Simulation summary

formula & symmetry & functional & result \\
\hline
Na₂In₃Ge & Cm, no. 8 & r2SCAN & R(450 nm) 60 %; R(550 nm) 55 %; R(633 nm) 51 %; R(650 nm) 51 % \\
Ca₂Pt₃Sb & R-3m, no. 166 & r2SCAN & compression modulus 123 GPa \\
LaPd₉Au₃ & C2/m, no. 12 & r2SCAN & electric field gradient Vzz at La -0.63 ×10²¹ V/m²; asymmetry parameter of the electric field gradient at La 0.50; absolute value of the nuclear quadrupole coupling constant of lanthanum 3.12 MHz; position of the highest-frequency peak in the lanthanum NQR spectrum 0.650 MHz \\
PdCu₃Au₃ & R-3, no. 148 & r2SCAN & theoretical fundamental gap including spin–orbit effects 0.00 eV \\
Mn₂FeNi & I-4m2, no. 119 & r2SCAN & mean Mn Bader volume 11.6 Å3; mean Fe Bader volume 12.3 Å3; mean Ni Bader volume 13.3 Å3 \\
AgIBr & P-1, no. 2 & r²SCAN+rVV10 & mean Bader effective charge QB of Ag 0.48 e; mean Bader effective charge QB of I 0.01 e; mean Bader effective charge QB of Br -0.49 e \\
LaCoRuP2 & I-4m2 & r2SCAN & number of electrons in occupied 5d states per La atom 2.2; DOS-weighted average of E − EF over occupied La 5d states -2.93 eV; number of electrons in occupied 4f states per La atom 0.2; DOS-weighted average of E − EF over occupied La 4f states -1.90 eV; number of electrons in occupied 3d states per Co atom 8.0; DOS-weighted average of E − EF over occupied Co 3d states -2.13 eV \\
CsCrUO₆ & P2₁/c, no. 14 & r²SCAN+U & mean Cs Bader volume 36.4 Å3; mean Cr Bader volume 7.1 Å3; mean U Bader volume 14.2 Å3; mean O Bader volume 16.2 Å3 \\
LiNiAlF₆ & P4₂nm, no. 102 & r²SCAN+U & mh* (∥ c) 40 m₀ \\
SrPuBr₄ & R-3m, no. 166 & r²SCAN+rVV10 & formation enthalpy -2.10 eV atom⁻¹ \\
Co₃Se₈ & R-3, no. 148 & r2SCAN & DOS at the Fermi level 0.14 per eV per atom \\
Sc₂PdZn₃ & Fmmm, no. 69 & r2SCAN & σ_abs/V for a small spherical nanoparticle in water at λ = 400–700 nm 24 μm²/μm³; σ_abs/V for a small spherical nanoparticle in water at λ = 700–1350 nm 5.1 μm²/μm³ \\
Pd₂AgAl₃ & P4/mmm, no. 123 & r2SCAN & V/N 14.8 Å3/atom \\
Ti₂Co₂CuAl₅ & P4/mbm, no. 127 & r2SCAN & electric field gradient Vzz at Ti -7.17 ×10²¹ V/m²; asymmetry parameter of the electric field gradient at Ti 0.12; absolute value of the nuclear quadrupole coupling constant of titanium 42.8 MHz; position of the highest-frequency peak in the titanium NQR spectrum 9.17 MHz; electric field gradient Vzz at Co 3.08 ×10²¹ V/m²; asymmetry parameter of the electric field gradient at Co 0.58 \\
CoNiPd₂ & P4/mmm, no. 123 & r2SCAN & σ_abs/V for a small spherical nanoparticle in water at λ = 400–700 nm 15 μm²/μm³; σ_abs/V for a small spherical nanoparticle in water at λ = 700–1350 nm 3.3 μm²/μm³ \\
V₃W₂Si₃ & Ibam, no. 72 & r2SCAN & R(450 nm) 51 %; R(550 nm) 55 %; R(633 nm) 57 %; R(650 nm) 57 % \\
Rb₃KCe₂Se₆ & C2/m, no. 12 & r²SCAN+rVV10 & mean Rb Bader volume 29.5 Å3; mean K Bader volume 20.9 Å3; mean Ce Bader volume 20.2 Å3; mean Se Bader volume 40.9 Å3 \\
Rb₃NdAc₂Te₆ & C2/m, no. 12 & r²SCAN+rVV10 & electron effective mass 0.52 m₀ \\
CuIn₃Ga₃Ge₂ & P-62m, no. 189 & r2SCAN & mean Cu Bader volume 15.6 Å3; mean In Bader volume 21.7 Å3; mean Ga Bader volume 17.9 Å3; mean Ge Bader volume 22.4 Å3 \\
Ti₂NbSi₆ & C222, no. 21 & r2SCAN & position of the reflectivity dip 660 nm; reflectivity at the dip 46 % \\
C₄H₅FO₂ & P2₁/c, no. 14 & r²SCAN+rVV10 & mean C Bader volume 8.9 Å3; mean H Bader volume 5.2 Å3; mean O Bader volume 16.4 Å3; mean F Bader volume 15.1 Å3 \\
YPdPb & P-62m & r2SCAN & number of electrons in occupied 6p states per Pb atom 2.8; DOS-weighted average of E − EF over occupied Pb 6p states -2.78 eV \\
CsCeCoSe₃ & Cmcm, no. 63 & r²SCAN+rVV10 & mean Cs Bader volume 37.9 Å3; mean Ce Bader volume 20.0 Å3; mean Co Bader volume 14.7 Å3; mean Se Bader volume 36.7 Å3 \\
Ag₂CuSnSe₃S & Cm, no. 8 & r²SCAN+rVV10 & rigidity modulus 14.1 GPa; Young's modulus (Y) 39.3 GPa; ν 0.39; crystal density 5.75 g/cm³; bulk modulus 60.8 GPa; universal anisotropic index 1.3 \\